HSE06 predicts that the Ca_Al–V_Al pair in sapphire (Al2O3) (most favourable atomic arrangement for each defect charge) (remark: the supercell may bias an open shell's anisotropy; not checked against measurements) has a strain derivative of the defect formation energy, dE_f/dε, for biaxial tension in the (001) plane, q = -3, E_F at the VBM of -616 meV/%, a strain sensitivity of the defect formation energy under [100] uniaxial tensile stress, signed minimum over orientations (q = -3, Fermi level at VBM) of -267 meV/% and a formation energy change per unit tensile strain under [100] uniaxial stress, highest value over orientations, q = -3, E_F at the valence band maximum of -150 meV/%.
r²SCAN gives Al on Si's site next to Si on Hf's site in HfSiO4 [I41/amd] (in its lowest form at each charge) (remark: the supercell may bias an open shell's anisotropy; not checked against measurements) a strain derivative of the defect formation energy, dE_f/dε, for biaxial tension in the (001) plane, q = -2, E_F at the VBM of -56 meV/%, a strain sensitivity of the defect formation energy under [100] uniaxial tensile stress, signed minimum over orientations (q = -2, Fermi level at VBM) of -61 meV/% and a formation energy change per unit tensile strain under [100] uniaxial stress, highest value over orientations, q = -2, E_F at the valence band maximum of 8 meV/%.